Neutral O at an interstitial site (O_i) in LuCaNaH6 (P-6, hexagonal) (54-atom cell) was studied in r²SCAN, where its maximum change in position of a host atom equals 1.073 Å. Within r2SCAN+D3(BJ), Zr incorporated on the Sc sublattice (ZrSc) in AlNb2Sc (P4/mmm, tetragonal) (1 in 8) is found to have a DOS within ~0.4 eV of E_F of 0.803 states/eV per atom. A neutral vacancy on the Co sublattice (VCo) (site 1 of 13) in PdCo13 (Cm, monoclinic) (42-atom cell, Pd-rich) was studied in MACE-MPA-0 (machine-learned potential), where its formation enthalpy equals 1.84 eV. Within vdW-DF2, Os incorporated on the Ru sublattice (OsRu) in Ru4YP2 (P42/mnm, tetragonal) (1 in 16) is found to have a DOS within ~0.4 eV of E_F of 0.761 states/eV per atom. silicon monotelluride (R-3m, rhombohedral) was studied in DFT-LDA (remark: doubtful), where its DOS within ~0.4 eV of E_F equals 0.234 states/eV per atom. CuPt3Co2 (P4/mmm, tetragonal) was studied in SevenNet-l3i5 (machine-learned potential), where its cell volume per atom equals 13.6 Å³ per atom. Within HISS, LaBaNO(010) surface (Pca21, orthorhombic) (8.6 Å film) is found to have an E_vac − E_CBM of 0.77 eV. As substituting for N in Sc3AlN2 (P63/mmc) (1 in 16) was studied in r2SCAN+rVV10, where its DOS within ~0.4 eV of E_F equals 0.327 states/eV per atom. IrRuMnNb (F-43m, cubic) was studied in SevenNet-l3i5 (machine-learned potential), where its formation enthalpy equals -0.31 eV/atom. Within r2SCAN+SOC, Hg incorporated on the Zn sublattice (HgZn) in Zn3PdPt2Zr3 (P31m, trigonal) (1 in 9) (remark: doubtful: it includes the strain energy of another functional's geometry) is found to have a substitutional energy of 0.34 eV. Within r2SCAN+D3(BJ), a neutral vacancy on the Nb sublattice (v_Nb) (site 2 of 2) in VWNb2S8 (Pmm2, orthorhombic) (24-atom cell) (remark: doubtful: the cell, or its vacuum, may be too small for this result) is found to have a mean radial displacement of the defect's first coordination shell (positive outward) of 0.098 Å and a maximum change in position of a host atom of 0.670 Å. Co3Ni4 (I4/mmm) was studied in GGA-PBEsol, where its c13 equals 188.5 GPa, its c33 equals 332.9 GPa, its c44 equals 163.5 GPa, its maximum site-projected spin moment equals 1.715 μ_B and its VRH Poisson's ratio equals 0.288. NiLaCa2(110) surface (P4mm, tetragonal) (5.0 Å film) was studied in HSE, where its calculated energy gap equals 0.00 eV. Within r²SCAN, Sr3PdAl3Ge2 (P-62m) is found to have an incompressibility of 58 GPa. P substituting for Se in CaYSe2 (R-3m) (1 in 14) was studied in r²SCAN, where its a equals 4.099 Å, its cell parameter along the c axis equals 20.40 Å, its avg. dopant–NN distance (6 neighbors) equals 2.808 Å and its per-atom volume change ΔV/V_0 equals -0.043 %. Within r²SCAN, neutral S on the P site (SP) in a sheet of AuPS2 (32-atom cell) is found to have a separation of the outermost nuclei along the surface normal of 3.591 Å, a mean radial displacement of the defect's first coordination shell (positive outward) of 0.091 Å and a maximum change in position of a host atom of 0.691 Å. Within SG4, the (100) surface of Pd7In (I4/mmm) (3.9 Å film) is found to have an electron work function of 4.91 eV. Within r2SCAN-L, La4Ge3 (I-43d) (remark: doubtful) is found to have a DOS within ~0.4 eV of E_F of 0.461 states/eV per atom. MnTi6P2(10-10) surface (P-62m, hexagonal) (11.7 Å film) was studied in r²SCAN (remark: doubtful), where its electron work function equals 3.58 eV. Within HSE12, the (100) surface of Mg2Zn3S4Se (I-4m2) (3.9 Å film) is found to have an E_vac − E_CBM of 2.85 eV. Within GGA-PBEsol, Fe incorporated on the Al sublattice (FeAl) in copper(II) aluminate (I41/amd, tetragonal) (1 in 8) is found to have an a of 5.712 Å, a cell parameter along the c axis of 8.080 Å, an avg. dopant–NN distance (6 neighbors) of 1.888 Å and a per-atom volume change ΔV/V_0 of -0.010 %. AsSeCl (P3m1, trigonal) was studied in r2SCAN+D3(BJ), where its c33 equals 34.23 GPa, its c44 equals 10.96 GPa and its VRH Poisson's ratio equals 0.252. Ga incorporated on the Co sublattice (GaCo) (site 2 of 2) in C14 Co2Ta (4.17% Ga) was studied in GGA-PBEsol, where its DOS within ~0.4 eV of E_F equals 1.347 states/eV per atom, its total spin moment per cell equals 0.000 μ_B and its maximum site-projected spin moment equals 0.000 μ_B. The (110) surface of NaAuC2 (P4/mmm) (13.1 Å film) was studied in HSE, where its calculated minimum direct energy gap equals 2.338 eV. AlNi4Zr5 (P4/m, tetragonal) was studied in GGA-PBEsol, where its a equals 7.102 Å and its cell parameter along the c axis equals 9.869 Å. Within PET-MAD-S 1.6 (machine-learned potential), Rh2IrS8 (P-1, triclinic) is found to have an incompressibility of 100 GPa. Within HSE, ilmenite-type magnesium metagermanate(10-11) surface (R-3, rhombohedral) (16.4 Å film) is found to have a specific surface energy of 1.69 J m-2. A neutral Ga vacancy (next to 3 As and 1 Sb) in InGa2As2Sb (Cm) (36-atom cell, from the pure elements) was studied in HSE (remark: doubtful: it includes the strain energy of another functional's geometry), where its formation enthalpy equals 3.78 eV. Within r2SCAN+SOC, a neutral vacancy on the Ir sublattice (VIr) in ordered Ba0.5Ca0.5IrN (P-4m2, tetragonal) (24-atom cell, from the pure elements) (remark: doubtful: it includes the strain energy of another functional's geometry) is found to have a formation enthalpy of 1.25 eV. Within HSE12, a (001)-oriented film of PbBa4At4 (about 11 Å thick (on the ordered crystal's own axes), with I for the outermost At) is found to have a calculated minimum direct energy gap of 0.996 eV. Within HSE, In5Ir2(001) surface (C2/c, monoclinic) (11.4 Å film) is found to have a calculated energy gap of 0.00 eV. Within DFT-LDA, a neutral vacancy on the Al sublattice (VAl) in Al2Zr2Si2C5 (R-3m, rhombohedral) (33-atom cell, from the pure elements) (remark: doubtful: it includes the strain energy of another functional's geometry) is found to have a formation enthalpy of 4.42 eV.